Calculated properties

r2SCAN+rVV10 gives HfPb2Se4 [Pbam] an average volume per atom of 27.8 Å^3/atom.
In experiments on Ge0.5Si0.5 (alloy, amorphous), the optical gap is 1.43 eV (film, hydrogenated a-Si,Ge:H, about 50 at.% Ge, magnetron sputtered, Tauc plot). HSE06 gives ordered Ge0.5Si0.5 [P-6m2] a computed E_g (direct) of 1.09 eV, a computed band gap including spin-orbit coupling of 0.85 eV, a ρ of 3.91 g/cc and an energy above the lowest-energy combination of other phases of 27 meV per atom.